DFT results

formula	system	functional	remark	result
gaseous Al(CH3CH(CH2)CH3)2(CH3)	-	PBE0-D3(BJ)	-	closest aluminum-carbon contact between central atom and ligand 1.960 Å; longest Al–C distance, centre to ligand 1.969 Å; q(Al) from IAO population analysis, central atom 1.12 e; Bader partial charge on the central aluminum atom 2.29 e
gaseous AlCpCl2	-	PBE0-D3(BJ)	-	closest aluminum-carbon contact between central atom and ligand 2.203 Å; longest Al–C distance, centre to ligand 2.225 Å; central Al to ligand Cl bond distance 2.119 Å; q(Al) from IAO population analysis, central atom 1.11 e; Bader partial charge on the central aluminum atom 2.42 e
gaseous AlMe3(PMe3)⁺	doublet, cation of: trimethyl(trimethylphosphine)aluminium	ωB97X-D3(BJ)	-	smallest aluminum–carbon internuclear separation (central atom to ligand) 1.938 Å; longest center-to-ligand Al–C distance 2.374 Å; r(Al-P) 2.416 Å; smallest angle subtended at aluminum by two bonded carbon atoms 99 deg; θ_max(C–Al–C) 133 deg; smallest C–Al–P valence angle 97 deg
gaseous AlMe(vinyl)	name: methyl(vinyl)aluminium	ωB97X-D3(BJ)	-	smallest aluminum–carbon internuclear separation (central atom to ligand) 1.962 Å; longest center-to-ligand Al–C distance 1.971 Å; θ_C-Al-C 116 deg
gaseous AlMe2(dmp)	dmp: 3-dimethylaminopropyl	PBE0-D3(BJ)	-	closest Al-C separation between the central atom and its ligands 1.981 Å; longest Al–C distance from central atom to ligand 2.002 Å; distance from the central Al to the ligand N atom 2.091 Å; partial charge on the central Al from IAO population analysis 1.03 e; q(Al) of the central atom from Bader analysis 2.34 e
gaseous AlMe(iBu)⁻	singlet, anion of: isobutyl(methyl)aluminium	ωB97X-D3(BJ)	-	smallest aluminum–carbon internuclear separation (central atom to ligand) 2.046 Å; longest center-to-ligand Al–C distance 2.052 Å; θ_C-Al-C 96 deg
gaseous Al(CH3CH(CH2)CH3)2(CH2CHCH2)	-	PBE0-D3(BJ)	-	closest aluminum-carbon contact between central atom and ligand 1.972 Å; longest Al–C distance, centre to ligand 2.374 Å; q(Al) from IAO population analysis, central atom 1.01 e; Bader partial charge on the central aluminum atom 2.27 e
gaseous Al(MeCp)Me2⁻	doublet, rearranged, anion of: dimethyl(methylcyclopentadienyl)aluminium	ωB97X-D3(BJ)	the ion is at best metastable	minimum internuclear distance r_min(Al–C) 1.992 Å
gaseous AlMe2Br⁺	doublet, cation of: bromodimethylaluminium	ωB97X-D3(BJ)	-	smallest aluminum–carbon internuclear separation (central atom to ligand) 1.926 Å; longest center-to-ligand Al–C distance 2.236 Å; r(Al-Br) 2.177 Å; smallest Br–Al–C valence angle 107 deg; widest angle at aluminum between Al–Br and Al–C bonds 147 deg; θ_C-Al-C 106 deg
gaseous AlMe2Ph⁻	doublet, anion of: dimethyl(phenyl)aluminium	ωB97X-D3(BJ)	-	smallest aluminum–carbon internuclear separation (central atom to ligand) 2.011 Å; longest center-to-ligand Al–C distance 2.016 Å; smallest angle subtended at aluminum by two bonded carbon atoms 109 deg; θ_max(C–Al–C) 112 deg
gaseous AlMe2(NCO)⁺	doublet, cation of: (isocyanato)dimethylaluminium	ωB97X-D3(BJ)	-	smallest aluminum–carbon internuclear separation (central atom to ligand) 1.933 Å; longest center-to-ligand Al–C distance 2.204 Å; r(Al-N) 1.709 Å; θ_C-Al-C 105 deg; smallest C–Al–N valence angle 110 deg; widest angle at aluminum between Al–C and Al–N bonds 146 deg